{"compound": "a-InGaZnO4 model prepared by cooling at 270 K/ps", "system": "O atom (bonded to 1 In, 1 Ga and 1 Zn at 1.84 to 2.10 Å), defect-free, melt-quenched sample 3", "method": "LAK on r²SCAN geometries", "remark": "such values missed their lab check; a learned potential made the glass; the sign means little, as η is near 1", "quadrupole coupling C_Q of ¹⁷O [MHz]": -3.84}